First-principles data

## MgZnBeO3 (space group Cc)
r2SCAN meta-GGA results
volumetric mass density: 4.20 g cm⁻³
formation energy with respect to competing phases: 68 meV atom⁻¹
E_coh per atom: 5.04 eV/atom

## BaSrTbBiO6 (space group F-43m, cubic)
HSE06 hybrid DFT results
remark: 4f levels left out
calculated band gap E_g: 3.9 eV